DFT results

formula	space group	theory	calculated band gap [eV]	expt.
ThSiO4	P2_1/c	DD-r²SCANH with spin-orbit coupling	8.28	-
Cu2SnTe3	Imm2	r²SCAN+rVV10	0.00	-
ordered Ge0.125Si0.875	R3m	HSE06	1.08	-
CaO2	I4/mmm	GW (G₀W₀@r²SCAN)	6.42	-
SrAs2O6	P-31m	r2SCAN	4.40	-
orthorhombic CaHfO3	-	r2SCAN	5.04	-
zinc-blende ZnTe	-	HSE06	2.32	band gap = 2.26 eV (cubic, 300 K)
HgCd2O3	C2/m	HSE06	1.38	-